Simulation summary

formula & symmetry & case & functional & result \\
\hline
Co3NiSi4 & P4/mmm & - & WC & near-Fermi-level density of states (DOS, window half-width ≈ 0.4 eV) 0.677 states/eV per atom; spin polarization around the Fermi energy -15.56 %; highest spin magnetic moment among all atomic sites 0.343 μ_B \\
Mg$_3$Sc$_4$Ru(110) surface & P4/mmm, #123 & film thickness 4.5 Å & hybrid DFT (HSE06) & calculated E$_{gap}$ 0.00 eV \\
TiPtTe$_4$ & P-3m1, #164 & Bi$_\text{Pt}$ center, site fraction 1/4 & DFT (r2SCAN) & near-Fermi-level density of states (DOS, window half-width ≈ 0.4 eV) 0.476 states/eV per atom \\
Sr$_{10}$Si$_{10}$O & C2/m, #12 & - & DFT (r2SCAN) & near-Fermi-level density of states (DOS, window half-width ≈ 0.4 eV) 0.283 states/eV per atom \\